According to r2SCAN meta-GGA, Ni in the Σ = 5 (310) symmetric tilt boundary of fcc Al, tilt axis [001] (interstitial, 3.96 solute atoms per nm²) has a minimum Ni-Al distance of 2.37 Å and a grain boundary expansion relative to the clean boundary, measured along the boundary normal of 0.22 Å.